Q: What does r2SCAN+rVV10 give for MoCl5 adsorbed on a full inhibitor layer of diethyl disulfide (bound by Et2S2 → 2 C2H5S*; 2.7 per nm²), less one molecule per cell, on clean (110) facet of W (1.48 nm² supercell) (remark: the inhibitors move aside, over an unknown barrier)?
A: The shortest distance from the molecule's Cl to the surface's W is 2.45 Å, the shortest distance from the molecule's Mo to the surface's W is 2.72 Å, the height of the precursor's Mo above the undisturbed layer's top heavy atom is -2.3 Å and the net Bader charge of the adsorbed molecule is -1.98 e.